Compound & Symmetry & System & Theory & Calculated band gap [eV] \\
\hline
NaZn2GaO4 & #121 & - & r²SCAN & 2.10 \\
Ni4Al & - & (001) film, about 7 Å thick, with In for the outermost Al & PBEsol+DMFT & 0.00 \\